Cu4ZrCd in F-43m, cubic / BLYP / formation energy per atom -0.1 eV atom⁻¹
NbS3 (niobium trisulfide) in Cmcm, orthorhombic / rVV10 / formation energy per atom -0.9 eV atom⁻¹